Simulation summary

Crystal & Symmetry & Case & Functional & Remark & Result \\
\hline
AlGa₂ScO₆ & #8 & +4.5% biaxial strain in the (001) plane & LDA & doubtful & hole mass (harmonic mean over directions) 1.139 m_e; energy relative to the unstrained cell 42.97 meV/atom \\
InYN₂ & #129 & - & PBEsol & - & hole mass (harmonic mean over directions) 0.711 m_e \\
ordered ZnS₀.₂₅Se₀.₅Te₀.₂₅ & #25 & - & GLLB-SC & - & hole mass (harmonic mean over directions) 0.296 m_e \\
PtZnF₆ & #148 & - & PBEsol & - & hole mass (harmonic mean over directions) 3.213 m_e \\
Bi2InGaO6 & P-6m2 & - & SCAN & - & hole mass (harmonic mean over directions) 1.332 m_e \\
PbRbI₂Br & #123 & at 3 GPa & PBE+D3 & - & hole mass (harmonic mean over directions) 0.054 m_e \\
ordered Ge₁.₅Si₁.₅N₄ & #6 & - & r2SCAN & - & hole mass (harmonic mean over directions) 1.311 m_e \\
ScInO₃ & #155 & - & PBEsol & doubtful & hole mass (harmonic mean over directions) 1.387 m_e \\
SnZnCl₆ & #148 & - & PBEsol+D3 & doubtful & hole mass (harmonic mean over directions) 0.959 m_e \\
Ti₃SrBa₂O₉ & #164 & -1% uniaxial strain along [11-20] & PBE & doubtful & hole mass (harmonic mean over directions) 1.147 m_e \\
Cu2Cd3P10 & R3m & +0.5% uniaxial strain along [1-100] & PBE & doubtful & hole mass (harmonic mean over directions) 0.469 m_e \\
ordered In₀.₅Ga₁.₅O₃ & #146 & - & WC & doubtful & hole mass (harmonic mean over directions) 1.473 m_e \\